LiPdPt4Sb in P4/mmm, #123; r²SCAN; volume per atom 16 Å^3/atom
CaGa2P4Sr2 in P1, #1; r²SCAN; average electron effective mass 0.43 m_0
S3Se5Sn2V2 in P3m1, #156, FM spin arrangement; DFT-LDA (remark: doubtful: it includes the strain energy of another functional's geometry); formation energy per atom -0.5 eV atom⁻¹
Ba2Nb5O9 in P4/mmm, #123, +3% biaxial strain parallel to (001); GGA-PBEsol; theoretical band gap Eg 0.0 eV